Computed values

| Compound | Case | Method | Remark | Theoretical widest gap near the Fermi level [eV] |
|---|---|---|---|---|
| brownmillerite Ca2Al2O5 | antimony substituting for calcium, 1-in-8 replacement | DD-RSH-CAM | doubtful | 3.191 |